Simulation summary

Ni13Pt11 [P-3m1]; DFT-r2SCAN; formation enthalpy: -0.09 eV/atom
Ac2TiO5 [Pna2_1]; DFT-r2SCAN; formation enthalpy: -3.65 eV/atom
rocksalt CaO [Fm-3m], no spin; DFT-r2SCAN; formation enthalpy: -3.22 eV/atom; vs measured: CaO (cubic, Fm-3m): formation enthalpy -634.9 kJ/mol (298 K)
CoNi [P-6m2]; DFT-r2SCAN; formation enthalpy: 0.01 eV/atom
Sc22Hf16N39 [P3m1]; r2SCAN+rVV10; formation enthalpy: -2.17 eV/atom
Ni2RhP [Cmcm]; DFT-r2SCAN; formation enthalpy: -0.48 eV/atom
NbSCl [Pnnm]; HSE06+D3; formation enthalpy: -1.38 eV/atom
LiBa3Cu2Se2SF3 [Pmmn]; DFT-HSE06; formation enthalpy: -2.38 eV/atom
MgTiGe3O9 [R-3]; DFT-r2SCAN; formation enthalpy: -2.28 eV/atom
Cu4Ti3O8 [R-3m]; DFT-r2SCAN; formation enthalpy: -2.11 eV/atom
TaCu3Po3Se [R3m]; DFT-r2SCAN; formation enthalpy: -0.20 eV/atom
Ra2CePtO6 [P-3m1]; r2SCAN+U; formation enthalpy: -2.60 eV/atom
MnGa2O4 [P4122]; r2SCAN+U; formation enthalpy: -2.12 eV/atom
Er2MgNi2 [R-3]; DFT-r2SCAN; formation enthalpy: -0.31 eV/atom
Sc2Ni3ZnSb3 [Imm2]; r2SCAN+rVV10; formation enthalpy: -0.69 eV/atom
La2Tm3Ru2 [C2/c]; DFT-r2SCAN; formation enthalpy: -0.39 eV/atom
AgHg2GaS4 [I-42m]; DFT-r2SCAN; formation enthalpy: -0.42 eV/atom
MgGe2O5 [Cmcm]; DFT-HSE06; formation enthalpy: -1.94 eV/atom
LiY6Mg22 [R3m]; DFT-r2SCAN; formation enthalpy: -0.07 eV/atom
LaMgAl3C2N2 [C2/m]; DFT-r2SCAN; formation enthalpy: -0.81 eV/atom
C15 CsBi2; r2SCAN+rVV10; formation enthalpy: -0.40 eV/atom
Ca6Zr7Ti(BO3)14 [R-3]; DFT-r2SCAN; formation enthalpy: -3.12 eV/atom
KMg2HTe2 [P4/mmm]; r2SCAN+rVV10; formation enthalpy: -0.89 eV/atom
Zn4TeO7 [F-43m]; DFT-r2SCAN; formation enthalpy: -1.38 eV/atom
Mg16ThSi7O32 [P-43m]; r2SCAN0; formation enthalpy: -3.10 eV/atom
NbNF2 [P3_121]; DFT-PBEsol; formation enthalpy: -2.21 eV/atom
Y2Sc2O [P4/mmm]; r2SCAN+rVV10; formation enthalpy: -1.24 eV/atom
NbGe2 [I4/mmm]; DFT-r2SCAN; formation enthalpy: -0.24 eV/atom; vs measured: NbGe2 (P6222): formation enthalpy -20.8 kcal/mol (298 K)
YPt2 [Fd-3m]; DFT-PBEsol; formation enthalpy: -1.10 eV/atom
PbSO3F4 [P213]; DFT-r2SCAN; formation enthalpy: -1.60 eV/atom
Co13Zn2GeN3 [C2/m]; DFT-r2SCAN; formation enthalpy: 0.04 eV/atom
TaVNiPt5 [P4/mmm]; DFT-r2SCAN; formation enthalpy: -0.55 eV/atom